Simulation summary

* Ga-Zn-O in the amorphous phase (Ga:Zn at. ratio 1:5), Zn atom (with a share of the trapped electrons; neighbours O at 1.99, 2.02 and 2.31 Å; nearest metal Zn at 2.42 Å; 3.27 Å from the defect) at interstitial H (charge -1; as a hydroxyl; nearest metals Zn at 2.5 Å, Zn at 2.5 Å, Zn at 3.3 Å, Zn at 3.4 Å and Zn at 3.6 Å): r2SCAN (remark: not checked against measurements; a learned potential made the glass; it may ionize in a larger cell; metals trap two of the electrons, and in HSE06 such forms are almost never as stable as charge +1; without the cell's charged background, about 0.2 eV higher per unit of positive charge; with the core hole its sign may differ) initial-state Zn 1s binding energy relative to the average for zinc in the defect-free film 0.47 eV, Zn 1s binding energy shift in the initial-state approximation, relative to the same atom without the defect 0.60 eV
* amorphous In-Ga-Zn oxide (In:Ga:Zn = 1:1:2), Zn atom (bonded to 4 O; 2.84 Å from the defect) at an O vacancy with one H 3.4 Å away (charge -1; as H on metal; the missing O was bonded to 1 Ga and 3 Zn; the metals nearest to the vacant site are Zn at 1.5 Å, Ga at 1.6 Å, Zn at 2.8 Å, Zn at 3.3 Å and Zn at 3.4 Å): r2SCAN (remark: not checked against measurements; a learned potential made the glass; metals trap two of the electrons, and in HSE06 such forms are almost never as stable as charge +1; without the cell's charged background, about 0.2 eV higher per unit of positive charge; with the core hole its sign may differ) initial-state Zn 1s binding energy relative to the average for zinc in the defect-free film 0.36 eV, Zn 1s binding energy shift in the initial-state approximation, relative to the same atom without the defect 0.22 eV
* amorphous indium gallium zinc oxide with an atomic ratio of In:Ga:Zn = 2:1:3, Zn atom (bonded to 5 O; 3.45 Å from the defect) at an O vacancy (charge +2; the missing O was bonded to 2 In and 1 Zn; nearest metals Zn at 2.3 Å, In at 2.3 Å, In at 2.8 Å, In at 3.1 Å and In at 3.2 Å): r2SCAN (remark: not checked against measurements; a learned potential made the glass; without the cell's charged background, about 0.2 eV higher per unit of positive charge; with the core hole its sign may differ) initial-state Zn 1s binding energy relative to the average for zinc in the defect-free film -0.52 eV, Zn 1s binding energy shift in the initial-state approximation, relative to the same atom without the defect 0.06 eV
* Ga-Zn-O in the amorphous phase (Ga:Zn at. ratio 2:1), Zn atom (bonded to 5 O; to 6 O without the defect; 3.83 Å from the defect) at an O vacancy holding one H (charge +1; as H on metal; the missing O was bonded to 2 Ga and 2 Zn; nearest metals Ga at 2.2 Å, Zn at 2.4 Å, Ga at 2.4 Å, Zn at 2.6 Å and Ga at 3.5 Å): r2SCAN (remark: not checked against measurements; a learned potential made the glass; without the cell's charged background, about 0.2 eV higher per unit of positive charge; with the core hole its sign may differ) initial-state Zn 1s binding energy relative to the average for zinc in the defect-free film 0.16 eV, Zn 1s binding energy shift in the initial-state approximation, relative to the same atom without the defect 0.14 eV
* Ga-Zn-O in the amorphous phase (Ga:Zn at. ratio 1:1), Zn atom (bonded to 4 O; 2.46 Å from the defect) at interstitial H (charge +1; as a hydroxyl; nearest metals Ga at 2.4 Å, Ga at 2.4 Å, Zn at 2.5 Å, Zn at 2.6 Å and Zn at 2.9 Å): r2SCAN (remark: not checked against measurements; a learned potential made the glass; without the cell's charged background, about 0.2 eV higher per unit of positive charge; with the core hole its sign may differ) initial-state Zn 1s binding energy relative to the average for zinc in the defect-free film 0.42 eV, Zn 1s binding energy shift in the initial-state approximation, relative to the same atom without the defect 0.30 eV
* amorphous indium gallium zinc oxide with an atomic ratio of In:Ga:Zn = 5:1:6, Zn atom (bonded to 4 O and 1 H; to 5 O without the defect; 2.22 Å from the defect) at an O vacancy holding one H (charge +1; as H on metal; the missing O was bonded to 2 In and 2 Zn; nearest metals In at 1.8 Å, In at 2.1 Å, Zn at 2.4 Å, Zn at 2.7 Å and Zn at 2.9 Å): r2SCAN (remark: not checked against measurements; a learned potential made the glass; includes a lasting rearrangement of the glass; without the cell's charged background, about 0.2 eV higher per unit of positive charge; with the core hole its sign may differ) initial-state Zn 1s binding energy relative to the average for zinc in the defect-free film 0.10 eV, Zn 1s binding energy shift in the initial-state approximation, relative to the same atom without the defect 0.48 eV
* In-Zn-O in the amorphous phase (In:Zn at. ratio 1:5), Zn atom (neighbours O at 1.98, 1.99 and 2.01 Å; H at 1.66 Å; nearest metal Zn at 2.69 Å; 1.66 Å from the defect) at an O vacancy holding two H (charge +2; as one H on metal and a hydroxyl; the missing O was bonded to 4 Zn; nearest metals Zn at 1.9 Å, Zn at 2.0 Å, Zn at 2.2 Å, Zn at 2.4 Å and Zn at 2.7 Å): r2SCAN (remark: not checked against measurements; a learned potential made the glass; without the cell's charged background, about 0.2 eV higher per unit of positive charge; with the core hole its sign may differ) initial-state Zn 1s binding energy relative to the average for zinc in the defect-free film 0.70 eV, Zn 1s binding energy shift in the initial-state approximation, relative to the same atom without the defect 0.70 eV
* Ga-Zn-O in the amorphous phase (Ga:Zn at. ratio 1:2), Zn atom (bonded to 4 O; 3.47 Å from the defect) at interstitial H (charge +1; as a hydroxyl; nearest metals Zn at 2.4 Å, Zn at 2.5 Å, Ga at 2.6 Å, Zn at 2.7 Å and Ga at 3.4 Å): r2SCAN (remark: not checked against measurements; a learned potential made the glass; includes a lasting rearrangement of the glass; without the cell's charged background, about 0.2 eV higher per unit of positive charge; with the core hole its sign may differ) initial-state Zn 1s binding energy relative to the average for zinc in the defect-free film -0.01 eV, Zn 1s binding energy shift in the initial-state approximation, relative to the same atom without the defect -0.29 eV
* a-InGaZnO4 at a low density of 5.53 g/cm³, Zn atom (with a share of the trapped electrons; neighbours O at 1.95, 2.23 and 2.27 Å; nearest metal Ga at 2.40 Å; 1.78 Å from the defect) at an O vacancy with one H 2.7 Å away (charge -1; as H on metal; the missing O was bonded to 1 Ga and 2 Zn; the metals nearest to the vacant site are Ga at 1.4 Å, Zn at 1.8 Å, Ga at 2.9 Å, Zn at 3.4 Å and Ga at 3.7 Å): r2SCAN (remark: not checked against measurements; a learned potential made the glass; metals trap two of the electrons, and in HSE06 such forms are almost never as stable as charge +1; without the cell's charged background, about 0.2 eV higher per unit of positive charge; with the core hole its sign may differ) initial-state Zn 1s binding energy relative to the average for zinc in the defect-free film 0.68 eV, Zn 1s binding energy shift in the initial-state approximation, relative to the same atom without the defect 0.41 eV
* In-Zn-O in the amorphous phase (In:Zn at. ratio 1:2), Zn atom (bonded to 4 O; 3.64 Å from the defect) at an O vacancy holding two H (charge 0; as two H on metals; the missing O was bonded to 2 In and 2 Zn; nearest metals In at 2.1 Å, Zn at 2.2 Å, Zn at 2.4 Å, In at 2.8 Å and Zn at 3.0 Å): r2SCAN (remark: not checked against measurements; a learned potential made the glass; includes a lasting rearrangement of the glass; with the core hole its sign may differ) initial-state Zn 1s binding energy relative to the average for zinc in the defect-free film -0.43 eV, Zn 1s binding energy shift in the initial-state approximation, relative to the same atom without the defect 0.02 eV